DFT results

When Sr$_2$CaMgF$_8$ (strontium calcium magnesium fluoride) in I4/mmm, tetragonal is calculated with PBE (remark: doubtful: the cell and its end members may not have kept one structure), the SrCaF$_4$–SrMgF$_4$ mixing energy (P4/mmm endmembers as reference) is 3.598 meV atom⁻¹.